{"compound": "Pb4GeSTe4", "space_group": "I4mm", "method": "PET-OMat-S (machine-learned potential)", "formation energy [eV atom⁻¹]": -0.3}
{"compound": "NaCuBi₂O₂Se₂", "space_group": "P4̄m2, no. 115", "method": "r2SCAN", "formation energy [eV atom⁻¹]": -0.9}
{"compound": "Pd₃GeSe₅", "space_group": "R3, no. 146", "method": "LDA", "remark": "doubtful: it includes the strain energy of another functional's geometry", "formation energy [eV atom⁻¹]": -0.3}
{"compound": "RhAgP₂O₈", "space_group": "C2/m, no. 12", "method": "MS-PBEl", "remark": "doubtful: it includes the strain energy of another functional's geometry", "formation energy [eV atom⁻¹]": -1.4}